Simulation summary

When the reaction MoCl5 → MoCl4* + Cl* at a full inhibitor layer of butylphosphonic acid (bound by BuPO3H2 → PC4H10O3* + ½ H2; 5.9 per nm²), less one molecule per cell, on bare molybdenum(110) (1.54 nm² supercell) is calculated with r²SCAN+rVV10 (remark: an unconfirmed saddle; the inhibitors move aside, over an unknown barrier; the reference layer relaxed to a lower form), the Bader charge of the reacting Cl atom at the transition state is -0.78 e.